Computed values

r2SCAN gives a Ga atom (bonded to 5 O; 3.88 Å from the defect) at an O vacancy holding one H (charge +1; as H on metal; the missing O was bonded to 3 Ga; nearest metals Ga at 1.6 Å, Ga at 2.8 Å, Ga at 3.0 Å, Ga at 3.1 Å and Ga at 3.3 Å) in amorphous Ga2O3 (remark: not checked against measurements; a learned potential made the glass; without the cell's charged background, about 0.2 eV higher per unit of positive charge; with the core hole its sign may differ) an initial-state Ga 1s core-level shift (CLS) from the mean Ga binding energy in the defect-free film of 0.42 eV and a Ga 1s BE shift (initial state only, same atom, defective minus pristine) of 0.31 eV.
r2SCAN gives a Ga atom (bonded to 5 O; 3.72 Å from the defect) at interstitial H (charge -1; as H on metal; nearest metals Ga at 1.7 Å, Ga at 1.9 Å, Ga at 2.7 Å, Ga at 3.3 Å and Ga at 3.4 Å) in amorphous ternary oxide containing gallium and zinc in a mole ratio of 5 to 1 (remark: not checked against measurements; a learned potential made the glass; usually not the lowest form at this charge; without the cell's charged background, about 0.2 eV higher per unit of positive charge; with the core hole its sign may differ) an initial-state Ga 1s core-level shift (CLS) from the mean Ga binding energy in the defect-free film of -0.21 eV and a Ga 1s BE shift (initial state only, same atom, defective minus pristine) of 0.02 eV.
r2SCAN predicts that a Ga atom (bonded to 4 O; to 5 O without the defect; 3.10 Å from the defect) at interstitial H (charge +1; as a hydroxyl; nearest metals Ga at 2.4 Å, Zn at 2.5 Å, Zn at 2.6 Å, Ga at 2.7 Å and Ga at 3.0 Å) in amorphous ternary oxide containing gallium and zinc in a mole ratio of 2 to 1 (remark: not checked against measurements; a learned potential made the glass; includes a lasting rearrangement of the glass; without the cell's charged background, about 0.2 eV higher per unit of positive charge; with the core hole its sign may differ) has an initial-state Ga 1s core-level shift (CLS) from the mean Ga binding energy in the defect-free film of 0.13 eV and a Ga 1s BE shift (initial state only, same atom, defective minus pristine) of 0.32 eV.
r2SCAN predicts that a Ga atom (with a share of the trapped electrons; neighbours O at 1.93, 1.93 and 1.96 Å; nearest metal Zn at 2.38 Å; 4.32 Å from the defect) at interstitial H (charge -1; as a hydroxyl; nearest metals Ga at 2.3 Å, Zn at 2.4 Å, Zn at 2.6 Å, Zn at 2.7 Å and Zn at 2.9 Å) in amorphous Ga-Zn oxide (Ga:Zn = 1:1) (remark: not checked against measurements; a learned potential made the glass; metals trap two of the electrons; without the cell's charged background, about 0.2 eV higher per unit of positive charge; with the core hole its sign may differ) has an initial-state Ga 1s core-level shift (CLS) from the mean Ga binding energy in the defect-free film of -0.11 eV and a Ga 1s BE shift (initial state only, same atom, defective minus pristine) of -0.31 eV.
r2SCAN gives a Ga atom (with a share of the trapped electrons; neighbours O at 1.87, 1.91 and 1.92 Å; nearest metal Zn at 2.49 Å; 1.89 Å from the defect) at an O vacancy holding one H (charge -1; as H on metal; the missing O was bonded to 1 Ga and 2 Zn; nearest metals Zn at 1.2 Å, Zn at 1.8 Å, Ga at 1.9 Å, Zn at 3.3 Å and Ga at 3.8 Å) in amorphous InGaZnO4 of low density (5.53 g/cm³) (remark: not checked against measurements; a learned potential made the glass; it may ionize in a larger cell; metals trap two of the electrons, and in HSE06 such forms are almost never as stable as charge +1; without the cell's charged background, about 0.2 eV higher per unit of positive charge; with the core hole its sign may differ) an initial-state Ga 1s core-level shift (CLS) from the mean Ga binding energy in the defect-free film of -0.66 eV and a Ga 1s BE shift (initial state only, same atom, defective minus pristine) of 0.01 eV.
r2SCAN gives a Ga atom (neighbours O at 1.83, 1.96, 2.05 and 2.07 Å; H at 1.68 Å; nearest metal Ga at 2.94 Å; 1.68 Å from the defect) at an O vacancy holding two H (charge 0; as two H on metals; the missing O was bonded to 1 In and 2 Ga; nearest metals Ga at 2.0 Å, Ga at 2.2 Å, In at 2.3 Å, Ga at 2.8 Å and Ga at 3.5 Å) in amorphous ternary oxide containing indium and gallium in a mole ratio of 1 to 2 (remark: not checked against measurements; a learned potential made the glass; with the core hole its sign may differ) an initial-state Ga 1s core-level shift (CLS) from the mean Ga binding energy in the defect-free film of 0.12 eV and a Ga 1s BE shift (initial state only, same atom, defective minus pristine) of 0.10 eV.
r2SCAN gives a Ga atom (bonded to 4 O; to 5 O without the defect; 2.42 Å from the defect) at an O vacancy (charge 0; the missing O was bonded to 3 Ga; nearest metals Ga at 1.4 Å, Ga at 1.7 Å, Ga at 2.4 Å, Zn at 3.4 Å and Zn at 3.7 Å) in amorphous ternary oxide containing gallium and zinc in a mole ratio of 1 to 2 (remark: not checked against measurements; a learned potential made the glass; includes a lasting rearrangement of the glass; with the core hole its sign may differ) an initial-state Ga 1s core-level shift (CLS) from the mean Ga binding energy in the defect-free film of 0.41 eV and a Ga 1s BE shift (initial state only, same atom, defective minus pristine) of -0.03 eV.
r2SCAN predicts that a Ga atom (bonded to 4 O; 3.37 Å from the defect) at interstitial H (charge -1; as H on metal; nearest metals In at 1.9 Å, In at 1.9 Å, Zn at 2.3 Å, In at 2.7 Å and Ga at 3.3 Å) in amorphous In-Ga-Zn oxide (In:Ga:Zn = 3:2:1) (remark: not checked against measurements; a learned potential made the glass; usually not the lowest form at this charge; without the cell's charged background, about 0.2 eV higher per unit of positive charge; with the core hole its sign may differ) has an initial-state Ga 1s core-level shift (CLS) from the mean Ga binding energy in the defect-free film of 0.27 eV and a Ga 1s BE shift (initial state only, same atom, defective minus pristine) of 0.31 eV.